With r2SCAN+rVV10, we obtain for the (001) surface of Pb3SI3Br [P21/m] (ending in I over Br, from the bulk band edges) an ionization energy of 6.0 eV.